Calculated properties

BaZnBiSb [I4/mmm] | SG4 | density of states within about 0.2 eV of the Fermi level 0.192 states/eV per atom
Pd3Cu2In [Cmmm], (010) surface, 18.5 Å film | OFR2 | density of states within about 0.2 eV of the Fermi level 0.291 states/eV per atom
ScTiIr, thin film exposing the (001) face, thickness ≈ 8 Å, indices referred to the ordered cell, La substituted for the outermost Sc | HSE06 | density of states within about 0.2 eV of the Fermi level 0.521 states/eV per atom | spin polarisation near the Fermi level -5.35 % | largest spin moment on one atom 0.651 μB
MoAl [P4/nmm], (100) surface, 4.8 Å film | SOGGA | density of states within about 0.2 eV of the Fermi level 0.847 states/eV per atom
RuRh4Pt4 [I4/mmm], (100) surface, 8.2 Å film | r2SCAN | density of states within about 0.2 eV of the Fermi level 1.390 states/eV per atom
YSc4 [I4/m] | LDA | density of states within about 0.2 eV of the Fermi level 1.910 states/eV per atom | shear modulus (Hill average) 26.20 GPa | Young's modulus (Hill average) 68.12 GPa | elastic constant C11 84.64 GPa | elastic constant C12 37.91 GPa | elastic constant C13 47.73 GPa
Ba3Zn2Ge4(110) [C2/m], 8.2 Å thick layer | HSE06 | density of states within about 0.2 eV of the Fermi level 0.400 states/eV per atom
La4HfAs5 [I4] | HSE06 | density of states within about 0.2 eV of the Fermi level 0.198 states/eV per atom
VPtGa(110) [I4mm], 9.8 Å thick layer | HISS | density of states within about 0.2 eV of the Fermi level 0.415 states/eV per atom
Ge2C [I41/amd], (110) surface, 7.4 Å film | HSE06 | density of states within about 0.2 eV of the Fermi level 0.305 states/eV per atom
AuAg2In [I4/mmm], (100) surface, 4.1 Å film | HSE06 (remark: doubtful) | density of states within about 0.2 eV of the Fermi level 0.201 states/eV per atom
Fr3As(0001) [P63/mmc], 5.7 Å thick layer | PBEsol | density of states within about 0.2 eV of the Fermi level 0.921 states/eV per atom
Pd4Cu5 [Immm], (001) surface, 10.6 Å film | r2SCAN | density of states within about 0.2 eV of the Fermi level 0.508 states/eV per atom
Sc2CuSe [Cmcm], (110) surface, 10.8 Å film | r2SCAN+SOC | density of states within about 0.2 eV of the Fermi level 0.697 states/eV per atom
Nb2VMo(110) [F-43m], 8.9 Å thick layer | PBEsol | density of states within about 0.2 eV of the Fermi level 1.090 states/eV per atom
SrMgAgSn2 [I-4m2], (100) surface, 6.9 Å film | HSE06 | density of states within about 0.2 eV of the Fermi level 0.339 states/eV per atom